Computed values

r2SCAN+rVV10 predicts that an O atom (bonded to Ru, and to 3 Ru of the surface) of intact adsorbed RuO4 on clean Ru(0001) (coverage 0.99 × 10¹⁴ cm⁻²) (remark: partly dissociated, with a bond stretched by over 18%; at best metastable, as a reacted form is lower) has an O–Ru bond length of 2.13 Å, a shortest O(adsorbate)–Ru(surface) bond length of 2.06 Å, a length of the longest bond from oxygen to surface ruthenium of 2.17 Å and a height along the surface normal, measured from the adsorbate-free slab's topmost heavy atom of 1.4 Å.
rev-vdW-DF2 gives the reaction Al(N(CH3)2)(CH3)* → Al(N(CH3)2)* + CH3* on Mo(111) an Al-C separation at the saddle point for the dissociating bond of 3.77 Å, an absolute value of the transition-state imaginary frequency, frozen slab of 117 1/cm, a net charge on the adsorbate at the saddle point (Bader partitioning) of -0.22 e and a ZPE(TS) − ZPE(reactant state) of -0.04 eV.
rev-vdW-DF2 gives the splitting of the PO adsorbate into oxygen and phosphorus adatoms on the silicon-terminated (011) face of PtSi (unit-cell edges b < a < c) (remark: not checked against measurements; the surface itself rearranges) a reaction energy with each species adsorbed separately of 0.62 eV.
r2SCAN+rVV10//rev-vdW-DF2 gives hydrogen loss from adsorbed CH₂OH (CH₂OH* → CHOH* + H*) on the Ni/Si-terminated NiSi(010) slab with bulk axes b < a < c (remark: the same calculation in rev-vdW-DF2 missed its lab check) an intrinsic activation energy of the surface step, from the adsorbed reactant of 1.38 eV.
r2SCAN+rVV10 gives the reaction MoCl5 → MoCl4* + Cl* at a full inhibitor layer of aniline (bound by aniline + OH* → C6H6N* + H2O; 3.9 per nm²) on amorphous Ta2O5 with 4.7 OH per nm² (1.27 nm² cell) (remark: not checked against measurements; from a constrained structure, not a true saddle; one patch of a glass that a learned potential made; the constraint may raise the top; the slab has a lower form) an E_TS relative to the separated reactants of 1.18 eV.
scalar-relativistic Hartree-Fock predicts that an isolated pair of neutral Mn and La atoms (lowest electronic state found, spin-unrestricted) (remark: unlike r2SCAN's) has a net unpaired electron count at an internuclear distance of 0.4 Å of 2, a net unpaired electron count at an internuclear distance of 0.45 Å of 2, a net unpaired electron count at an internuclear distance of 1.3 Å of 2, a net unpaired electron count at an internuclear distance of 1.4 Å of 2 and a net unpaired electron count at an internuclear distance of 1.5 Å of 2.
LDA predicts that a bilayer of α-In2Se3 (fourfold side down) in AbBcA CaAbC stacking (sites lettered from the bottom, anions in capitals) (remark: not checked against measurements; rough, as the gap is nearly or fully closed; a layer's own planes slip at some shifts, so it may keep its form only by symmetry) has a valence band maximum with respect to the top-surface vacuum level of -6.485 eV and a conduction band minimum relative to the top vacuum level of -6.564 eV.
r2SCAN+rVV10 gives the reaction O-Hf(C5H5)(NMe2)2* + O3 → O-Hf(C5H5)(NMe2)(NMeCH2-OOOH)* (oxidant's insertion; following O-H* + HfCp(NMe2)3 → O-Hf(C5H5)(NMe2)2* + HNMe2; the grafted Hf is bonded to two O of the surface) on hydroxylated monoclinic-phase HfO₂ (-111), OH site density 2.3 per nm² terminal plus 2.3 per nm² bridging (slab model with a 1.31 nm² lateral cell) a ZPE correction to the apparent activation barrier, measured from the separated reactants of -0.11 eV and a ZPE correction to the reaction energy, separated reactants → product of 0.12 eV.